Calculated properties

compound & symmetry & case & functional & remark & result \\
\hline
CdSnS$_2$ & C2/m, No. 12 & - & r²SCAN & - & Cd-site bond length averaged over the 6 nearest neighbours 2.778 angstrom \\
ordered Mg$_{0.2}$Zn$_{0.8}$Se & R3m, No. 160 & - & GGA-PBEsol & - & volume 23.1 Å3/atom \\
HfPd6Zn & P4/mmm & +1.5% biaxial strain in the (001) plane & r²SCAN & - & lowest ω$_{opt}$(Γ) (< 0 if imaginary) 100.2 cm^-1 \\
SrSc$_2$Se$_4$ & Fd$\bar{3}$m, No. 227 & constrained to the SrLu$_2$Se$_4$ lattice & GGA-PBEsol & without LO-TO splitting & highest optical phonon frequency at Γ 244 cm^-1 \\
MgZn$_5$Te$_2$Se$_4$ & Cm, No. 8 & - & GGA-PBEsol & - & S-wave velocity of the polycrystalline material 2.075 km/s; Debye temperature Θ$_D$ from the average sound velocity 237.3 K \\
Co$_2$C & Pnnm, No. 58 & +1.2% [100] uniaxial strain & r²SCAN & - & lowest ω$_{opt}$(Γ) (< 0 if imaginary) 133.0 cm^-1 \\
ordered Zr$_{0.5}$Ti$_{0.5}$Si$_2$ & Amm2, No. 38 & - & WC & - & calculated bandgap 0.00 eV \\
MgCu$_2$HfTe$_4$ & I$\bar{4}$2m, No. 121 & - & HSE & - & calculated bandgap 1.87 eV \\
Ta$_4$GaGeC$_2$ & P$\bar{6}$m2, No. 187 & - & HSE & - & density of states within about 0.2 eV of the Fermi energy 0.302 states/eV per atom \\
Pb$_3$CdSe$_4$ & C2/m, No. 12 & ε$_{biax}$ = -2.25% in the (010) plane, all other strains zero & r²SCAN & doubtful & static dielectric constant ε$_0$ 77.6 \\
ordered In$_{0.375}$Ga$_{0.625}$Se$_{0.625}$S$_{0.375}$ & P3m1, No. 156 & biaxially strained by +0.75% in the (0001) plane & rVV10 & - & volume 26.4 Å3/atom \\
KLi$_6$PO$_6$ & R$\bar{3}$m, No. 166 & - & PET-OMAD-S (machine-learned potential) & - & shear modulus (VRH average) 65.80 GPa; isotropic Young's modulus in the Voigt–Reuss–Hill (VRH) scheme 162.3 GPa; C$_{11}$ 188.0 GPa; C$_{12}$ 66.44 GPa; C$_{13}$ 44.78 GPa; C$_{33}$ 226.2 GPa \\
ordered In$_{0.4}$Al$_{0.6}$P$_{0.8}$Sb$_{0.2}$ & R3m, No. 160 & ε$_{biax}$ = +2% in the (11$\bar{2}$0) plane, all other strains zero & r²SCAN & - & calculated lowest direct bandgap 0.664 eV \\
AlGa3O6 & Pc & - & r²SCAN & - & volume 9.1 Å3/atom \\
K$_2$HgSiS$_4$ & I$\bar{4}$2m, No. 121 & - & MS1 & - & conduction-band effective mass 0.28 m_0 \\
PtNi$_3$ & R$\bar{3}$m, No. 166 & - & HSE12s & doubtful: the cell isn't fully relaxed & density of states within about 0.2 eV of the Fermi energy 0.240 states/eV per atom; spin polarisation of the electronic states near the Fermi level 4.20 %; highest spin moment of any atom 1.265 μ_B \\